Calculated properties

BH3(ads) → BH2(ads) + H(ads) on Mo(110) at a N(CH3)2 precoverage of 4.5 nm⁻², slab cell with a surface area of 1.12 nm² | rev-vdW-DF2 (remark: this method missed its lab check on clean surfaces' barriers; the layer rearranges into a higher form than its reference, and a lower one may exist; any barrier to entering the layer is left out) | transition-state level on the energy profile, with the gas-phase reactant as zero -2.14 eV